Calculations on H2O adsorbed on Ru(10-15) precovered with 1.2 dmpd per nm² (1.69 nm² cell, dmpd: 2,4-dimethylpentadienyl) with optB88-vdW//rev-vdW-DF2 (remark: the same calculation in rev-vdW-DF2 missed its lab check on clean surfaces) yield an adsorbate binding energy (negative = attractive) of -0.81 eV.
Calculations on an In atom (bonded to 5 O and 1 H; to 6 O without the defect; 2.02 Å from the defect) at an O vacancy holding one H (charge +1; as H on metal; the missing O was bonded to 1 In, 1 Ga and 1 Zn; nearest metals Ga at 1.7 Å, In at 2.0 Å, Zn at 3.2 Å, Ga at 3.2 Å and In at 3.7 Å) in amorphous In-Ga-Zn oxide (In:Ga:Zn = 3:2:1) with r²SCAN (remark: not checked against measurements; a learned potential made the glass; includes a lasting rearrangement of the glass; without the cell's charged background, about 0.2 eV higher per unit of positive charge; with the core hole its sign may differ) yield an initial-state ΔBE(In 1s) vs. the In mean in the defect-free film of 0.63 eV and an initial-state indium 1s core-electron binding energy minus that of the same atom without the defect of 0.37 eV.